Calculated properties

With r2SCAN on HSE06 geometries, we obtain for Pd on Sn's site in rutile SnO2 [P42/mnm] (charge -1, spin 1/2, about C2h symmetry, nucleus: Sn with 6 O at 2.05 to 2.08 Å, 3.69 Å from the atom with the most spin, mean of 4 alike) (remark: the isotropic part lacks core polarization) an isotropic ¹¹⁹Sn hyperfine coupling a of -66.0 MHz and an axial ¹¹⁹Sn hyperfine coupling b (A∥ = a + 2b) of -1.34 MHz.